Formula  System  Functional  Remark  Result
a-InGaZnO₄ (cooling rate 270 K/ps)  O atom (of a hydroxyl; neighbours In at 2.15 Å (which has 5 O), In at 2.19 Å (6 O); H at 0.972 Å; 0.97 Å from the defect) at interstitial H (charge +1; as a hydroxyl; nearest metals Zn at 2.6 Å, In at 2.6 Å, In at 2.7 Å, Ga at 3.4 Å and Ga at 3.4 Å), smeared by 1 eV, energy axis anchored to the peak position measured for ZnO  r²SCAN with a full core hole  such values missed their lab check; a learned potential made the glass  O K-edge absorption onset at a cross section of 0.25 Mb 533.48 eV; normalized first moment of the O K-edge XAS spectrum over 528–548 eV 538.96 eV; 1st peak energy in O K-XANES (of 2 peaks) 535.8 eV; O K-edge XAS peak position (peak 2 of 2) 537.8 eV
amorphous Ga-Zn oxide (Ga:Zn = 1:1)  O atom (neighbours Ga at 1.83 Å (which has 4 O), Ga at 1.84 Å (4 O), Zn at 1.95 Å (4 O), Zn at 2.33 Å (5 O)), defect-free, quenched sample 6, 1 eV broadening, energy scale calibrated to ZnO's measured peak  LAK with a full core hole on r²SCAN geometries  such values missed their lab check; a learned potential made the glass  O K-edge absorption onset at a cross section of 0.25 Mb 532.96 eV; normalized first moment of the O K-edge XAS spectrum over 528–548 eV 539.03 eV; 1st peak energy in O K-XANES (of 3 peaks) 534.6 eV; O K-edge XAS peak position (peak 2 of 3) 537.5 eV; position of the 3rd of 3 oxygen K-edge X-ray absorption peaks 542.4 eV